Calculated properties

dried amorphous SiO₂ with strained, exposed Si sites, 1.4 free OH/nm² and adsorbed MoOCl₄, undissociated, 0.69 molecules/nm²
functional: HSE06-D3//r2SCAN+rVV10
remark: the same calculation in r2SCAN+rVV10 missed its lab check; one small patch, and a learned potential made the glass; the surface is metastable, as it has a lower form; at best metastable, as a reacted form is lower in r2SCAN+rVV10
electronic adsorption energy ΔE_ads, exothermic negative: -0.93 eV